Calculated properties

[PET-OMat-S (machine-learned potential)] rhombohedral Ba3Mo2O9 (barium molybdenum oxide) (space group R-3m): elastic constant C44 = 35.85 GPa, Poisson's ratio ν_H in the Hill approximation = 0.270, v_L (polycrystal) = 4.965 km/s, transverse elastic wave velocity in the polycrystal = 2.789 km/s, Debye temperature from elastic constants = 377.2 K
[DFT-HSE06] Sr3Ga3Ge2TaO14 (space group P321): calculated E_g (direct) = 5.451 eV
[DFT-PBEsol] cubic ScMnNi4 intermetallic (space group F-43m): atomic volume = 12.4 Å^3/atom
[DFT (LDA)] Heusler TiCo2Al (space group Fm-3m), +1% uniaxial strain along [001]: total magnetic moment per atom = 0.13 μ_B/atom; vs experimental value: unstrained TiCo2Al (L2_1, Fm-3m): saturation moment per atom = 0.177 μB
[DFT-PBEsol] rhombohedral Pt6In8Si (platinum indium silicide) (space group R-3): calculated band gap E_g = 0.00 eV
[DFT-r2SCAN] tetragonal Sc2PdCu2 intermetallic (space group I4/mmm): length of lattice vector a = 3.309 Å, c = 14.68 Å, ρ_calc = 6.679 g/cm3, ⟨d_NN⟩ = 2.687 Å
[SG4] Pt5AgSe (space group P4/mmm): electronic DOS in a window of about ±0.2 eV centered on the Fermi energy = 0.572 states/eV per atom
[DFT-HSE06] tetragonal Cs3TaO4 (cesium tantalum oxide) (space group I-42m): atomic volume = 27.9 Å^3/atom